First-principles data

Crystal, Space group, System, Functional, Remark, Result
adsorbate-free m-WO3(001), -, "ligand transfer O* + SF4 → O-SF3* + F*, which hands F to a top W atom (originally bonded to 5 O), 1.08 nm^2 surface supercell", rev-vdW-DF2//r2SCAN+rVV10, not checked against measurements; a higher saddle may lie on the way; a lower path may exist, activation energy from the adsorbed state 1.21 eV; ΔETS (relative to the separated reactants) 0.44 eV; reverse activation energy 0.60 eV; overall barrier (largest rise from any state to a later one) 1.21 eV
α-quartz SiO2, P3221, "interstitial H next to interstitial O, charge -1, C1 symmetry", r2SCAN, -, H-O bond distance at the defect site 0.957 Å; H...O separation between the hydrogen of the defect and the closest acceptor it points towards 2.127 Å; shortest O–Si bond length at the defect 1.580 Å; net μ_spin 0 Bohr magnetons
surface reaction AlH3F* → AlH2F* + H* on the Al-terminated γ-TiAl(110) surface, -, -, harmonic transition-state theory on rev-vdW-DF2, this method missed its lab check on barriers; a bond is so stretched that an adsorbate may be little more than its pieces, "200 °C forward rate constant, log10(k/s⁻¹) 11.0; 300 °C forward rate constant, log10(k/s⁻¹) 11.4; 400 °C forward rate constant, log10(k/s⁻¹) 11.7; log10 of the reverse rate constant in s⁻¹ at 300 °C, per site at unit coverages 9.8"
"HF* + * → F* + H* on Co(0001), with * a surface site", -, -, r2SCAN+rVV10//rev-vdW-DF2, not checked against measurements, ΔE of reaction with adsorbates at infinite separation -1.33 eV
an O vacancy near the interface of Al2O3 on GaN(0001), -, "0.8 Å into the amorphous Al2O3 from interface 1, the Ga face, (0001), of GaN against Al2O3, at a site bonded to 2 Al + 1 Ga", HSE06, one site in one model; a metastable level; this method missed its lab check; includes rebonding, "vertical transition level relative to the valence band maximum of GaN, q = +1 → 0 3.23 eV; lattice relaxation energy following the vertical +1 → 0 transition 1.42 eV; vertical transition level relative to the valence band maximum of GaN, q = 0 → +1 0.21 eV; lattice relaxation energy following the vertical 0 → +1 transition 1.61 eV; offset ΔQ of the potential energy minima in the configuration coordinate diagram, +1/0 6.3 amu^½ Å"
diamond (111) face with all top-layer carbon atoms singly terminated by hydrogen, -, "band of the C-H stretch of CH bonded to three C (4 modes per cell) at the reacting site after the step C-H* + MoO2Cl2 → C-MoO2Cl* + HCl, supercell cross-section 0.9 nm²", PBEsol, not checked against measurements; the product may have lower forms, IR intensity per cell with the field normal to the surface 5.8 km/mol
"Cu2O(100) surface bearing 5.6 bridging OH groups per nm², representing the native oxide of copper", -, "tricarbonyl(trimethylenemethane)ruthenium adsorbed on a full inhibitor layer of 3-hexyne (bound by hexyne + H* → C6H11*; 2.8 per nm²), less one molecule per cell,, at a gas pressure of 10 Pa, in a 1.43 nm² simulation cell", transition-state theory on HSE06-D3(BJ)//r2SCAN+rVV10, not checked against measurements; with estimated vibrations, "common logarithm of the fraction of sites occupied by the intact molecule at equilibrium at 250 °C, disregarding reactions -5.8"
gas-phase reaction Zn(C2H5)(acac) → Zn(acac) + C2H5, -, acac: acetylacetonate, optB88-vdW//PBE0-D3(BJ), not checked against measurements, enthalpy change for the reaction at 298 K 270.0 kJ mol⁻¹
aqueous half-reaction [Cu(S2O3)(H2O)3] + e⁻ ⇌ [Cu(S2O3)(H2O)3]⁻, -, "ligand, in any protonation state: thiosulfate", ωB97M-V/SMD//B3LYP-D4 with no outer waters and a literature proton hydration energy, this method missed its lab check; the method's mean absolute error on like measurements is 0.49 V, E°_red (vs. SHE) 0.54 V
CH3CHCHC* → CH2CHCHC* + H* on Al/Ni-terminated NiAl(110), -, -, RPBE//rev-vdW-DF2, not checked against measurements, ΔE of reaction with adsorbates at infinite separation 0.29 eV
an extra Sc atom in amorphous Al2O3, -, "charge +1, mean over cells' lowest sites", r2SCAN, this method missed its lab check; a learned potential made the glass; charge or spin leaves the guest in some cells, NN distance around Sc 2.03 Å
aqueous cleavage of the Hf-O bond of Hf(OH)3-OY(OH)2(H2O) (a cluster model of doped or mixed HfO2) by OH⁻, -, "3 additional explicit water molecules, 1 M etchant, hydrolysis", LC-ωPBE-D3(BJ)/SMD//B3LYP-D4, "this method missed its lab check; the change with temperature is unreliable; the metal has fewer neighbors than in many solids, so may react far more easily than its film; the metal may hold too few waters; ωB97M-V's barriers on metals are below measured ones; forms with a further bridge, which can be much lower, were left out", "log10 k (Eyring, per bond, k in s⁻¹, 80 °C, 1 M etchant) 3.4"
dissociation of adsorbed CH3Cl into adsorbed CH3 and Cl on Mo(321), -, -, rev-vdW-DF2, -, "carbon-chlorine distance in the activated complex (bond being broken) 2.26 Å; absolute value of the transition-state imaginary frequency, frozen slab 263 cm⁻¹; net adsorbate charge at the transition state from Bader analysis -0.37 e; ZPE correction to Ea,fwd -0.08 eV"
La-doped wurtzite GaN with La on 33.3% of cation sites, -, "single-domain (0001) epitaxial film, +3% biaxial strain, alloy modeled by one Ga32La16N48 SQS", PBEsol, not checked against measurements, elastic stiffness C11 144 GPa; elastic stiffness C12 80 GPa; elastic stiffness C13 92 GPa; elastic stiffness C33 191 GPa; elastic stiffness C44 45 GPa
interstitial H in amorphous In-Ga-Zn oxide (In:Ga:Zn = 2:1:3), -, "charge -1, with H bonded to In at 1.86 Å, and 2.40 Å from the nearest O", r2SCAN, a learned potential made the glass; this method's wavenumbers just missed their lab check, highest harmonic wavenumber of H 1341 cm⁻¹; Bader net charge on hydrogen -0.46 e
Cl atom adsorbed on the Si-terminated (112) surface of tetragonal MoSi2, -, -, RPBE//rev-vdW-DF2, the same calculation in rev-vdW-DF2 missed its lab check on binding energies, free energy of adsorption with harmonic vibrational contributions at 200 °C and 10 Pa -2.48 eV; free energy of adsorption with harmonic vibrational contributions at 300 °C and 10 Pa -2.27 eV; free energy of adsorption with harmonic vibrational contributions at 400 °C and 10 Pa -2.07 eV